Task: estimate the r2SCAN+rVV10 result for Ca3GeN3 (No. 148).
Answer: theoretical band gap 0.71 eV

Task: estimate the DFT-HSE06 result for Ni2In-type CaF2 (P63/mmc).
Answer: theoretical band gap 8.32 eV
In the lab, CaF2 (Fm-3m) shows a band gap of 12.6 eV.

Task: estimate the DFT-HSE06 result for Al2GeS (I-42d).
Answer: theoretical band gap 1.75 eV

Q: What does DFT-HSE06 give for Al3Hf5N (No. 193)?
A: The theoretical band gap is 0.00 eV.